With LDA on r2SCAN+rVV10 geometries, we obtain for a free-standing (010) film of 6 cation layers cut from monoclinic (P21/c) HfO2 (with 4 H2O taken up on each face per 26 Å² cell) (remark: not checked against measurements; some molecules are loosely bound and turn easily; sensitive to the arrangement of H) an absolute electrostatic potential energy difference between the vacuum regions on either side of the slab of 0.00 eV.
Calculations on the reaction Ti(N(CH3)2)2Cl* + Al(CH3)2Cl2* → Ti(N(CH3)2)2(CH3)Cl* + Al(CH3)Cl2* on Al-terminated Al3Ti(110) with r2SCAN+rVV10//rev-vdW-DF2 (remark: this method puts whole depositions too far uphill) yield a reaction energy for separately adsorbed reactants and products of -0.36 eV.
With rev-vdW-DF2, we obtain for Ti adatom on free-standing 1H-TaS2 monolayer with a Ta monovacancy (remark: the same calculation in r2SCAN+rVV10 missed its lab check) an E_sheet + E_free atom − E_sheet+atom at the most stable site of 11.14 eV, an energy at the most stable site relative to bulk Ti of -5.76 eV and an energy of the most strongly bound site measured from the adatom state on the pristine sheet of -4.56 eV.
With r2SCAN+rVV10, we obtain for a wurtzite-phase Al0.67Sc0.33N (0001) layer between two grounded Si-terminated NiSi2 (111) contacts (8 cation planes thick, ordered alloy with zigzag chains of the rarer cation, fluorite-type NiSi2 strained to fit the film, abrupt single-domain model, planes counted from the interface that the polarization points away from) (remark: not checked against measurements) a mean net Bader charge on the cations of cation layer 7 of 2.23 e and a mean net Bader charge on the cations of cation layer 8 of 2.16 e.
With optB88-vdW//r2SCAN+rVV10, we obtain for the reaction Mo(CO)6 → Mo(CO)5* + CO at a full inhibitor layer of CF3COOH (bound by CF3COOH + OH* → C2O2F3* + H2O; 3.6 per nm²), less one molecule per cell, on OH-terminated amorphous Al2O3 (7.2 OH nm⁻²) (surface cell area 1.11 nm²) (remark: not checked against measurements; one patch of a glass that a learned potential made; the slab has a lower form) a transition-state energy relative to the separated reactants of 0.46 eV, an ETS − EIS, with the adsorbed state as initial state (IS) of 1.62 eV, an adsorbed-product state energy with respect to the isolated reactants of 0.14 eV and a reaction energy from the separated reactants to the separated products of 0.36 eV.
Calculations on polar orthorhombic (Pca21) Hf0.5Zr0.5O2 with Sc on 12.5% of the cation sites and compensating vacancies on 3.12% of the O sites ((111) film at +2% biaxial strain, one quasi-random Hf14Zr14Sc4O62 cell) with GGA-PBEsol (remark: not checked against measurements; the polar phase is strongly distorted) yield a lattice constant a of 5.246 Å, a unit-cell dimension along the b axis of 5.079 Å and a lattice constant c of 5.106 Å.
Calculations on the peroxide state of self-trapped holes (charge +2) in amorphous In-Zn oxide with cation ratio In:Zn = 2:1 (within a few Å of an O atom contributing to the VBM, initially fourfold coordinated by Zn (1.90, 1.91, 1.98, 2.11 Å)) with HSE (remark: a learned potential made the glass; not checked against measurements, and a related check on crystals missed; one site in one model) yield a (2+/0) defect level below the bottom of the conduction band of 1.27 eV and a (2+/0) defect level above the top of the valence band of 0.70 eV.
Calculations on Ta4N5 [I4/m] (r2SCAN structure) with r2SCAN + Boltzmann transport with a constant mean free path (remark: this method missed its lab check; so anisotropic that a polycrystal's value can lie far from the mean) yield an ordinary Hall coefficient for B ∥ a and ωcτ ≪ 1 at 295 K (RH < 0 for electrons) of -2.36 ×10⁻¹⁰ m³/C, a low-field ordinary Hall coeff. (295 K, B ∥ c, n-type negative) of -13.9 ×10⁻¹⁰ m³/C and an ordinary Hall effect (OHE) coefficient averaged over orientations at 295 K (weak field, negative for electrons) of -6.21 ×10⁻¹⁰ m³/C.
Calculations on Rh(C2H5)F3(ads) → RhF3(ads) + C2H5(ads) on mixed-terminated (Al/Rh) RhAl(110) with RPBE//rev-vdW-DF2 yield a transition-state energy relative to the adsorbed reactant of 1.26 eV.
With optB88-vdW//r2SCAN+rVV10, we obtain for the reaction Hf(OtBu)4 → C16H35HfO4* + H* (by C-H scission; Hf(OtBu)4 = tetrakis(tert-butoxo)hafnium) at a full inhibitor layer of ethanol (bound by EtOH → C2H5O* + ½ H2; 6.7 per nm²) on clean (110) surface of tungsten (surface cell area 1.48 nm²) (remark: not checked against measurements; a product has no bond to the surface, and might desorb) an adsorbed-product state energy with respect to the isolated reactants of 0.89 eV.
With GGA-PBEsol, we obtain for anatase TiO2 with 1 Ca for Ti and 2 F for O in 8 formula units (lowest arrangement found, stress-free, space group P-42m, the ideal anatase cell's axes a ≤ b) (remark: the same calculation in r2SCAN+rVV10 missed its lab check) a soft-mode frequency along the a axis of 183 cm^-1, a b-axis soft-mode frequency of 183 cm^-1, a soft-mode frequency ωs in the c direction of 252 cm^-1, a proportion of the ionic dielectric response along a arising from the soft phonon of 0.22, a proportion of the ionic dielectric response along b arising from the soft phonon of 0.22 and a soft-mode share of the c-axis lattice permittivity of 0.16.
With PBEsol (partly with r2SCAN force constants) + T-matrix and Boltzmann transport, we obtain for F on O's site in wurtzite BeO [P63mc] (charge +1, no free-carrier scattering, 1e20 defects/cm³) (remark: the same calculation in r2SCAN missed its lab check on dopants that give free carriers; the defect's scattering is probably a little low) a phonon thermal conductivity normal to the c-axis at 300 K of 247 W/mK and a lattice thermal conductivity along the c axis at 300 K of 254 W/mK.
With r²SCAN, we obtain for an O atom (bonded to 3 In; 2.97 Å from the defect) at an O vacancy (charge +2; the missing O was bonded to 4 In; nearest metals In at 2.3 Å, In at 2.5 Å, In at 2.5 Å, In at 2.6 Å and In at 3.1 Å) in a-In2O3 (remark: such values missed their lab check; a learned potential made the glass) a ¹⁷O quadrupole coupling C_Q (eQV_zz/h) of 6.08 MHz and a quadrupole asymmetry parameter η of 0.14.
Calculations on MoO2Cl2 adsorbed on H-terminated 4H-SiC(0001) (one H per surface Si atom) (A = 0.98 nm², P = 10 Pa) with transition-state theory on optB88-vdW//r2SCAN+rVV10 (remark: not checked against measurements; on the hexagonally stacked one of this polytype's two terraces) yield a log₁₀ of the equilibrium fractional surface coverage of the undissociated molecule at 250 °C, reactions excluded of -9.3.
With HSE, we obtain for interstitial C next to interstitial C in C [Fd-3m] (charge -1, spin 1/2, about C1 symmetry, nucleus: C with 3 C at 1.49 to 1.54 Å, with the most spin) an isotropic ¹³C hyperfine coupling constant of 246 MHz, a b(¹³C) (where A∥ = a + 2b) of 37.1 MHz, a Voronoi atomic spin population ρ of 0.342 electrons, an integrated s spin density inside the atomic PAW sphere of 0.039 electrons and a site-projected net spin of p character (PAW sphere) of 0.206 electrons.
With PBE0-D3(BJ)//ωB97X-D3(BJ), we obtain for dissociative electron attachment to gas-phase Co(SiCl3)(CO)4 producing Co(SiCl3)(CO)3⁻ and CO (remark: not checked against measurements; the double hybrid and the other functionals disagree) a 0 K thermochemical threshold energy of -1.37 eV.